Formula  Symmetry  Case  Theory  Remark  σ_uniaxial (tensile > 0) [GPa]
In2GaSb2Bi  Imm2, No. 44  -4.5% uniaxial strain along [001], other dimensions held  DFT (PBEsol)  -  -2.815
sulvanite-type Cu3TaSe4  -  -1% uniaxial strain along [111]  DFT (PBE)  doubtful  -0.492
Pb2SSe  P4/nmm, No. 129  -2.4% uniaxial strain along [001]  DFT (PBEsol)  -  -4.005
WMoO6  P21, No. 4  +2.25% uniaxial strain along [100]  DFT (PBEsol)  -  2.183